First-principles data

r2SCAN+rVV10 run on HfCdCs₂Te₄ [Fddd, orthorhombic] finished: calculated least direct gap with spin-orbit coupling = 2.44 eV
r2SCAN+rVV10 run on AuCs₃Te₂ [R3̄c, rhombohedral] finished: calculated least direct gap with spin-orbit coupling = 2.04 eV
r2SCAN+rVV10 run on NaTl4I5 [Immm] finished: calculated least direct gap with spin-orbit coupling = 2.15 eV
r2SCAN+rVV10 run on SrLaAuSe2S [Cmcm] finished: calculated least direct gap with spin-orbit coupling = 1.53 eV
r2SCAN+rVV10 run on UCs₂As₂S₆ [C2/m, monoclinic] finished: calculated least direct gap with spin-orbit coupling = 0.80 eV
r2SCAN run on Cs3SbF8 [P63mc] finished: calculated least direct gap with spin-orbit coupling = 3.72 eV
r2SCAN run on Pb2(CN2)Cl2 [C2/m] finished: calculated least direct gap with spin-orbit coupling = 2.46 eV
r2SCAN+rVV10 run on Tl3Zn2Cl2F5 [I4/mmm] finished: calculated least direct gap with spin-orbit coupling = 3.26 eV
r2SCAN+rVV10 run on Na2SnS3·7H2O [P-1] finished: calculated least direct gap with spin-orbit coupling = 3.07 eV
r2SCAN+rVV10 run on AuHg₂CsCl₈ [P1̄, triclinic] finished: calculated least direct gap with spin-orbit coupling = 1.78 eV
r2SCAN+rVV10 run on ScI₂Cl [C2/m, monoclinic] finished: calculated least direct gap with spin-orbit coupling = 2.17 eV
r2SCAN+rVV10 run on Au2SeCl2 [P-1] finished: calculated least direct gap with spin-orbit coupling = 0.96 eV
r2SCAN+rVV10 run on Ac₃SbN₂ [Cmcm, orthorhombic] finished: calculated least direct gap with spin-orbit coupling = 1.21 eV
r2SCAN+rVV10 run on Th₂Rb₇P₆Se₂₁ [P1̄, triclinic] finished: calculated least direct gap with spin-orbit coupling = 1.40 eV
r2SCAN run on WMg₂CaO₆ [R3, rhombohedral] finished: calculated least direct gap with spin-orbit coupling = 3.69 eV
r2SCAN+rVV10 run on HfSc₃K₃Se₈ [R3̄m, rhombohedral] finished: calculated least direct gap with spin-orbit coupling = 1.28 eV